Computed values

r²SCAN molecular dynamics predicts that the recoil ejection of Si from the surface of Si(100)-(2×1), with one H on each dimer atom (kick along the outward normal to the Si atom, which has 4 Si-Si bonds to the surface and lies 2.61 Å below the highest atom, 1.18 nm² cell at 0 K, one trajectory after a recoil of 12.36 eV) has a F_restoring on Si at t = 55.06 fs of 1.91 eV/Å, a F_restoring on Si at t = 67.73 fs of 1.85 eV/Å, a F_restoring on Si at t = 83.13 fs of 1.36 eV/Å, a F_restoring on Si at t = 105.13 fs of 1.12 eV/Å and a F_restoring on Si at t = 140.33 fs of 0.46 eV/Å.